formula & space group & functional & mean electron mass [electron masses] \\
\hline
Mg2P2Se6 & R-3 & r2SCAN+rVV10 & 0.66 \\